Simulation summary

CrMgB4 [P6/mmm] / DFT-r2SCAN / N_3d(E_F) of Cr in states/(eV·Cr atom) 0.87 / N_2p(E_F) of B in states/(eV·B atom) 0.17
ZrNF [P21/c] / DFT-r2SCAN / EFG V_zz (Zr) 9.48 ×10²¹ V/m² / electric field gradient asymmetry η at the zirconium nucleus 0.64 / Zr quadrupolar coupling constant C_Q (absolute value) 40.3 MHz / max. NQR freq. (Zr) 11.3 MHz / EFG V_zz (N) -0.50 ×10²¹ V/m² / electric field gradient asymmetry η at the nitrogen nucleus 0.85
Ga2Au2Y [P4/nmm] / DFT-r2SCAN / Re(ε) at 633 nm -6.3 / imaginary part of the dielectric function at 633 nm 15
Co4MgP2 [P42/mnm] / DFT-r2SCAN / intensity reflection coefficient at 450 nm 53 % / intensity reflection coefficient at 550 nm 56 % / intensity reflection coefficient at 633 nm 60 % / intensity reflection coefficient at 650 nm 61 %
Bi5NiBa2 [I4mm] / r²SCAN+rVV10 / intensity reflection coefficient at 450 nm 49 % / intensity reflection coefficient at 550 nm 57 % / intensity reflection coefficient at 633 nm 62 % / intensity reflection coefficient at 650 nm 62 %
Al3Ni4Ti2 [P-3m1] / DFT-r2SCAN / ρλ along the worst axis 16.9 ×10⁻¹⁶ Ω m²
C6H12N2S2 [P21/c] / DFT-HSE06 / calculated lowest direct bandgap 5.25 eV / calculated E_gap with SO coupling 5.18 eV
MnCa2BaCl8 [P2/m] / r²SCAN+U+rVV10 / energy above hull (E_hull) 68 meV per atom / ρ_calc 2.74 g/cm3
Co2BaP4 [I4/mmm] / DFT-r2SCAN / volume 17.2 Å3/atom
Ba2MgRe2N6 [R-3m] / r²SCAN with spin–orbit coupling / spin splitting of the valence band 0.00 meV / spin-splitting coefficient α_VB 0.00 eV Å / conduction-electron spin splitting 0.00 meV / spin-splitting coefficient α_CB 0.00 eV Å
SnLaCa2N [P4/mmm] / DFT-r2SCAN / interband contribution to ε_2 at 3 eV 12 / interband contribution to ε_2 at 5 eV 6.8
U2CeTl2S6 [C2/m] / DFT-HSE06 / calculated lowest direct bandgap 0.78 eV
FeBr3 [P1] / DFT-HSE06 / calculated lowest direct bandgap 2.65 eV
La2Te4O11 [C2/c] / r²SCAN shifted to the HSE06 gap / threshold energy for direct absorption of 1 per micrometer 4.87 eV / calculated blueshift of the absorption onset from the bandgap 0.18 eV / threshold energy for direct absorption of 10 per micrometer 4.99 eV / absorption coefficient at 589 nm from direct transitions 0.00 per μm / ideal solar cell efficiency η (thickness L = 0.5 μm, direct absorption) 0.0 %
MnSrCs2Br6 [P-3m1] / r²SCAN+U+rVV10 / average partial charge on cesium by Bader partitioning 0.87 e / average partial charge on strontium by Bader partitioning 1.55 e / average partial charge on manganese by Bader partitioning 1.33 e / average partial charge on bromine by Bader partitioning -0.77 e
Ba4Al3TiO4(PO4)4F4 [P-1] / DFT-r2SCAN / electronic density of states at the Fermi level N(E_F) 0.073 per eV per atom
Y4TiO4Se4 [C2/m] / DFT-r2SCAN / ∂E_g/∂p 8.9 meV/GPa / calculated band gap volume deformation potential -0.71 eV / K 80.0 GPa
C10H11NO2S [P-1] / DFT-HSE06 / calculated lowest direct bandgap 3.54 eV / calculated E_gap with SO coupling 3.40 eV
NH4GaF4 [I4/mcm] / r²SCAN+rVV10 shifted to the HSE06 gap / static index of refraction (electronic only) 1.45 / ε_∞ 2.10 / refractive index at 589 nm 1.46 / double refraction at long wavelengths 0.001 / birefringence at 589 nm 0.001 / Abbe number 99
TiHfB3 [Cmcm] / DFT-r2SCAN / interband contribution to ε_2 at 0.5 eV 33 / interband contribution to ε_2 at 0.75 eV 21 / interband contribution to ε_2 at 1 eV 26 / interband contribution to ε_2 at 1.25 eV 25 / interband contribution to ε_2 at 1.5 eV 21 / interband contribution to ε_2 at 2 eV 21
MnCs3I5 [I4/mcm] / r²SCAN+U+rVV10 / magnetization 0.14 T
TiNaI4 [P2/m] / r²SCAN+U+rVV10 / effective mass of electrons 10.00 m_0
ScYGeO5 [C2/c] / DFT-r2SCAN / electron mass 14° off the a-axis 0.45 m_0 / electron mass 14° off the ab-plane normal 0.51 m_0 / effective electron mass in the b direction 0.54 m_0
Lu5Tc2O12 [C2/m] / DFT-r2SCAN / energy above hull (E_hull) 0.0 meV per atom / energy of cohesion 6.74 eV per atom / ρ_calc 8.88 g/cm3